Simulation summary

Task: estimate the r²SCAN+rVV10 result for a surface Al atom (bonded to 3 O, and to Cl of the adsorbate; 0.5 Å above the adsorbate-free surface's top heavy atom) beside intact adsorbed BCl3 on Al₂O₃(0001) (α phase, clean surface) (θ = 0.73 nm⁻²) (remark: at best metastable, as a reacted form is lower; a bond of the surface opens).
Answer: minimum Al–O bond length 1.69 Å, longest Al–O bond 1.83 Å and interatomic distance of the Al-Cl bond (substrate to adsorbate) 2.32 Å